| Compound | Symmetry | Case | Method | Remark | Static dielectric constant ε_0 | measured |
|---|---|---|---|---|---|---|
| BiLaRa2O6 | C2/m, No. 12 | - | DFT (r2SCAN) | - | 26 | - |
| ordered AgCd0.5Zn1.5AlS4 | P1, No. 1 | - | DFT (PBEsol) | - | 9 | - |
| ordered SrBr0.75Cl1.25 | Pm, No. 6 | - | DFT (PBEsol) | - | 6 | - |
| Ag6SrF8 | R-3, No. 148 | - | DFT (PBEsol) | doubtful: it relaxed to a cell whose proportions differ from the given one's by over 8% | 12 | - |
| ThSrCl6 | R-3, No. 148 | - | DFT (PBEsol) | - | 7 | - |
| ordered Mg0.25Cd0.5Hg0.25S | I-42m, No. 121 | -1% biaxial strain in the (001) plane | DFT (r2SCAN) | - | 10 | - |
| Ta2PbO6 | C2/m, No. 12 | - | DFT (r2SCAN) | - | 27 | Ta2PbO6 (orthorhombic): static permittivity 300 (ceramic, 298 K, small-signal, approximate) |
| β-CuRbC2 | - | - | DFT (PBEsol) | - | 7 | - |
| Sr3OS2 | P-3m1, No. 164 | - | DFT (PBEsol) | - | 17 | - |
| ordered Mg0.75Zn0.25Se0.5Te0.5 | Amm2, No. 38 | - | DFT (PBEsol) | - | 9 | - |
| rocksalt CaO | Fm-3m, No. 225 | at 12 GPa | r2SCAN+D4 | - | 11 | CaO (Fm-3m) at ambient pressure: static permittivity 11.8 (283 K, at 2 MHz) |
| orthorhombic ZnCu2SiS4 | - | - | DFT (r2SCAN) | - | 9 | - |
| LiNa5Cl3Br3 | P1, No. 1 | - | DFT (PBEsol) | - | 4 | - |
| BiTa2K3O9 | P-3m1, No. 164 | - | DFT (PBEsol) | - | 45 | - |
| ordered ZnS0.2Se0.8 | R3m, No. 160 | - | DFT (PBEsol) | doubtful | 10 | - |
| ordered Rb0.5K0.5Ba0.5Sr0.5I3 | R3, No. 146 | - | DFT (r2SCAN) | - | 6 | - |